BEEF-vdW, on RPBE's structures predicts that the (001) face of Ir3RuCs2SiAs3 (P1) (slab: large) has an adsorption energy of CO by BEEF-vdW of -0.46 eV. BEEF-vdW, on RPBE's structures predicts that the (001) face of TiSiAs (P4/nmm) (slab: large) has an adsorption energy of CO by BEEF-vdW of -0.48 eV.